Simulation summary

| Crystal | Case | Functional | Remark | Result |
|---|---|---|---|---|
| CN* → C* + N* on Ir(211) | - | harmonic transition-state theory on r²SCAN+rVV10//rev-vdW-DF2 | the same calculation in rev-vdW-DF2 missed its lab check on barriers | log10 k$_f$(200 °C) in s⁻¹ 0.5; log10 k$_f$(300 °C) in s⁻¹ 2.7; log10 k$_f$(400 °C) in s⁻¹ 4.2; log10 k$_b$ (s⁻¹ per site, unit coverages) at 300 °C 0.9 |
| the reaction RuH2(PF3)3* → RuH2(PF3)2* + PF3* on Ru(0001) | - | harmonic transition-state theory on r²SCAN+rVV10//rev-vdW-DF2 | the same calculation in rev-vdW-DF2 missed its lab check on barriers; an earlier saddle may be higher | log10 k$_f$(200 °C) in s⁻¹ 10.9; log10 k$_f$(300 °C) in s⁻¹ 11.2; log10 k$_f$(400 °C) in s⁻¹ 11.4 |
| the reaction Al(C2H5)2Cl* → Al(C2H5)Cl* + C2H5* on Al-terminated γ-TiAl(110) | - | harmonic transition-state theory on rev-vdW-DF2 | this method missed its lab check on barriers | log10 k$_f$(200 °C) in s⁻¹ 11.9; log10 k$_f$(300 °C) in s⁻¹ 12.1; log10 k$_f$(400 °C) in s⁻¹ 12.1; log10 k$_b$ (s⁻¹ per site, unit coverages) at 300 °C 10.8; log₁₀ of the surface reaction probability per collision from the gas phase at 300 °C 0.0 |
| N atom transfer from adsorbed CH$_2$N to the Si-terminated (112) surface of tetragonal WSi$_2$, leaving CH$_2$* | - | harmonic transition-state theory on rev-vdW-DF2 | this method missed its lab check on barriers; the surface itself rearranges | log10 k$_f$(200 °C) in s⁻¹ 3.2; log10 k$_f$(300 °C) in s⁻¹ 4.9; log10 k$_f$(400 °C) in s⁻¹ 6.2; log10 k$_b$ (s⁻¹ per site, unit coverages) at 300 °C 0.6 |
| Al(C$_2$H$_5$)I* → AlI* + C$_2$H$_5$* on Al-terminated Al$_3$Ta(110) | - | harmonic transition-state theory on r²SCAN+rVV10//rev-vdW-DF2 | the same calculation in rev-vdW-DF2 missed its lab check on barriers; the saddle has no imaginary mode on a rigid slab | log10 k$_f$(200 °C) in s⁻¹ 2.7; log10 k$_f$(300 °C) in s⁻¹ 4.3; log10 k$_f$(400 °C) in s⁻¹ 5.5 |
| the reaction CH2CHCHC* → CHCHCHC* + H* on Rh(211) | - | harmonic transition-state theory on RPBE//rev-vdW-DF2 | - | log10 k$_f$(200 °C) in s⁻¹ 5.9; log10 k$_f$(300 °C) in s⁻¹ 7.1; log10 k$_f$(400 °C) in s⁻¹ 8.0; log10 k$_b$ (s⁻¹ per site, unit coverages) at 300 °C 7.4 |
| reaction Mo(N(CH3)2)4* + O* → Mo(CH3NCH2)(N(CH3)2)3* + OH* on Mo(110) precovered with 9.1 O per nm² | slab cell with a surface area of 1.75 nm² | harmonic transition-state theory on rev-vdW-DF2 | this method missed its lab check on clean surfaces' barriers; may be too fast, as any rise to the separated fragments isn't counted | log10 of the forward rate constant in site⁻¹ s⁻¹ at 200 °C and unit coverages 1.6; log10 of the forward rate constant in site⁻¹ s⁻¹ at 300 °C and unit coverages 3.5; log10 of the forward rate constant in site⁻¹ s⁻¹ at 400 °C and unit coverages 4.9 |
| reaction Mo((CH3)3CN)2(N(CH3)2)(NH)* → Mo((CH3)3CN)2(HN(CH3)2)N* on Mo/N-terminated β-Mo2N(001) | - | harmonic transition-state theory on rev-vdW-DF2 | this method missed its lab check on barriers; the program warned about an electronic state; a much lower path may exist | log10 k$_f$(200 °C) in s⁻¹ -7.9; log10 k$_f$(300 °C) in s⁻¹ -4.1; log10 k$_f$(400 °C) in s⁻¹ -1.4; base-10 logarithm of the reverse reaction rate constant in s⁻¹ at 300 °C 7.2 |
| scission of HCHO* into CH$_2$* and O* on the (100) face of the δ phase of Ni$_2$Si terminated by Ni (axes b < a < c) | - | harmonic transition-state theory on r²SCAN+rVV10//rev-vdW-DF2 | the same calculation in rev-vdW-DF2 missed its lab check on barriers | log10 k$_f$(200 °C) in s⁻¹ 6.5; log10 k$_f$(300 °C) in s⁻¹ 7.7; log10 k$_f$(400 °C) in s⁻¹ 8.5; log10 k$_b$ (s⁻¹ per site, unit coverages) at 300 °C 1.9; log₁₀ of the surface reaction probability per collision from the gas phase at 300 °C 0.0 |
| the reaction Si2H6* → SiH3SiH2* + H* on Cu(111) | - | harmonic transition-state theory on r²SCAN+rVV10//rev-vdW-DF2 | the same calculation in rev-vdW-DF2 missed its lab check on barriers; an adsorbate has partly split; it probably has a faster way to split | log10 k$_f$(200 °C) in s⁻¹ 12.8; log10 k$_f$(300 °C) in s⁻¹ 13.0; log10 k$_f$(400 °C) in s⁻¹ 13.1 |
| CH$_3$CH$_2$CH$_2$C* → CH$_3$CH$_2$CHC* + H* on the Si-terminated (10$\bar{1}$1) surface of hexagonal MoSi$_2$ | - | harmonic transition-state theory on optB88-vdW//rev-vdW-DF2 | the same calculation in rev-vdW-DF2 missed its lab check on barriers | log10 k$_f$(200 °C) in s⁻¹ 9.7; log10 k$_f$(300 °C) in s⁻¹ 10.2; log10 k$_f$(400 °C) in s⁻¹ 10.6; log10 k$_b$ (s⁻¹ per site, unit coverages) at 300 °C 8.3 |
| chlorine abstraction by the Si-terminated CoSi$_2$(111) surface (SiCl$_2$N(C(CH$_3$)(NCH(CH$_3$)$_2$))(CH(CH$_3$)$_2$)* → SiClN(C(CH$_3$)(NCH(CH$_3$)$_2$))(CH(CH$_3$)$_2$)* + Cl*) | - | harmonic transition-state theory on optB88-vdW//rev-vdW-DF2 | the same calculation in rev-vdW-DF2 missed its lab check on barriers | log10 k$_f$(200 °C) in s⁻¹ 7.8; log10 k$_f$(300 °C) in s⁻¹ 8.8; log10 k$_f$(400 °C) in s⁻¹ 9.5; log10 k$_b$ (s⁻¹ per site, unit coverages) at 300 °C 8.6 |